Calculated properties

r2SCAN+U gives K₃Co₂O₅ (P1) a theoretical least direct gap of 1.72 eV.
r2SCAN+U+rVV10 predicts that vanadyl dichloride (C2/c) has a theoretical least direct gap of 1.89 eV.
HSE06 predicts that PbMgSiTe₄ (I4̄) has a theoretical least direct gap of 1.38 eV.
r2SCAN+U predicts that BFO (Cc) has a theoretical least direct gap of 2.72 eV.
HSE06 gives Bi₂SeS₂ (Pnma) a theoretical least direct gap of 1.90 eV.
r2SCAN predicts that LiSrAs (P6₃/mmc) (treated as non-magnetic) has a theoretical least direct gap of 1.75 eV.
HSE06 gives BaHgF₄ (I4/mcm) a theoretical least direct gap of 4.33 eV.
r2SCAN gives Na₃TiF₈ (Cmcm) a theoretical least direct gap of 2.43 eV.
HSE06 gives TlTaF₆ (Fm3̄m) a theoretical least direct gap of 6.69 eV, a density of 3.81 g/cm³ and an energy above competing phases of -72 meV/atom.
r2SCAN+rVV10 gives double perovskite Cs₂BiCuCl₆ a theoretical least direct gap of 1.98 eV.
r2SCAN+rVV10 predicts that tin monoselenide (I4mm) has a theoretical least direct gap of 0.28 eV. When SnSe (orthorhombic, Pnma) is measured, the smallest direct gap is 1.2 eV (300 K).
HSE06 gives NaThFeH₅ (Imm2) a theoretical least direct gap of 1.00 eV.
HSE06 gives As₂S (I2₁2₁2₁) a theoretical least direct gap of 1.26 eV.
HSE06 gives RbK₃Cl₄ (Pm3̄m) a theoretical least direct gap of 6.30 eV, a density of 2.15 g/cm³ and an energy above competing phases of 7 meV/atom. Experiment gives K0.75Rb0.25Cl (alloy, rock salt, Fm-3m) a density of 2.218 g/cm³ (300 K, X-ray density).
HSE06 gives TlInO2 (R-3m) a theoretical least direct gap of 2.08 eV.
HSE06 gives GaHfSe3 (P3m1) a theoretical least direct gap of 2.01 eV.